DFT results

[r²SCAN] alpha-CuInSe2: lattice constant a = 5.804 Å, cell parameter along the c axis = 11.67 Å [lab value: a = 5.789, c = 11.612 Å (chalcopyrite, 298 K)]
[LDA] MgHgS2 in R3m: lattice constant a = 4.062 Å, cell parameter along the c axis = 19.58 Å